At the HSEsol level, intermetallic OsGaAl (space group P3112) shows a magnetization M of 0.00 μB per atom.